crystal; space group; system; functional; remark; result
monoclinic hafnium oxide; -; complex of H in an interstitial position and Y on the Hf site, net spin 1 μB at charge -1 and 0 μB at charge -2, in a metastable form at charge -1; r2SCAN; "one charge is never the lowest (negative U); the pair isn't bound at some charges; the host also self-traps holes; such values missed their lab check"; emission width at 0 K (hole capture at charge -2) 0.49 eV
α-quartz SiO2; P3221; Ag on Si's site, net spin 2 μB at charge +1 and 1 μB at charge 0; DD-r²SCAN; "the same atoms are lower as another defect; such values missed their lab check"; emission width at 0 K (hole capture at charge 0) 0.53 eV